Simulation summary

Task: estimate the HSE06 hybrid DFT result for Sc2GaN3 (space group I4/mmm) (+1% biaxial strain in the (001) plane).
Answer: calculated direct gap E_g,dir 1.595 eV, strain energy 2.345 meV/atom and mean in-plane stress σ_∥ (positive = tensile) 3.515 GPa

Q: What does MACE-MPA-0 (machine-learned potential) give for Ba2Sb2Se5 (space group P21/c, #14)?
A: The lowest ω_opt(Γ) (< 0 if imaginary) is -70.49 cm⁻¹.